ruthenium niobium oxide (RuNbO₄) (space group I4₁md, No. 109) (face: (1 0 0)) was studied in the study of a magnetic slab (r²SCAN), where its increase in the most magnetic element's local moment at the surface equals 0.03 μB.